DFT results

At the DFT (PBEsol) level, NdPt3 (Pm-3m) shows a shear modulus G of 72 GPa and a Young's modulus of 190 GPa.
At the r2SCAN meta-GGA level, γ-MnP4 shows a shear modulus G of 127 GPa and a Young's modulus of 294 GPa.
At the r2SCAN meta-GGA level, Fe2HfAl (Fm-3m, no. 225) shows a shear modulus G of 55 GPa and a Young's modulus of 143 GPa.
At the r2SCAN meta-GGA level, Ca8Nb7VO24(O2)4 (P1, no. 1) shows a shear modulus G of 38 GPa and a Young's modulus of 102 GPa.
At the r2SCAN meta-GGA level, V2Sb (P4/nmm) shows a shear modulus G of 28 GPa and a Young's modulus of 72 GPa.
At the r2SCAN meta-GGA level, Hf2Zr2O (C2/m) shows a shear modulus G of 70 GPa and a Young's modulus of 179 GPa.
At the r2SCAN meta-GGA level, Sr2NiGe3 (Fmmm) shows a shear modulus G of 42 GPa and a Young's modulus of 103 GPa.
At the r2SCAN+U level, Cu5FeO8 (F-43m, no. 216) shows a shear modulus G of 63 GPa and a Young's modulus of 171 GPa.
According to r2SCAN+rVV10, Er2AsCl2 (P-3m1, no. 164) has a shear modulus G of 22 GPa and a Young's modulus of 54 GPa.
At the r2SCAN+rVV10 level, Sc6Os7Al16 (Fm-3m, no. 225) shows a shear modulus G of 87 GPa and a Young's modulus of 219 GPa.
According to r2SCAN meta-GGA, Ag2FeSnSe4 (Pmn21, no. 31) has a shear modulus G of 14 GPa and a Young's modulus of 38 GPa.
According to r2SCAN meta-GGA, C14 HfFe2 has a shear modulus G of 92 GPa and a Young's modulus of 229 GPa.